Simulation summary

Task: estimate the r2SCAN result for interstitial N next to interstitial N in wurtzite AlN (space group P63mc) (charge +1, C1 symmetry).
Answer: mean N–N distance (2 N neighbours) at the defect's other N 1.380 Å, mean d(N-N) over 2 N neighbours of one of the defect's two N atoms 1.383 Å and net integrated spin magnetization 1 μ_B